Simulation summary

Q: What does MS-B86bl give for HgZn2SSe2 (P3m1)?
A: The E_form is -0.46 eV/atom.

Task: estimate the HSE06 hybrid DFT result for AlB6N4P3 (R3m, no. 160) (+1.5% biaxial strain in the (0001) plane).
Answer: calculated VBM–CBM gap 0.74 eV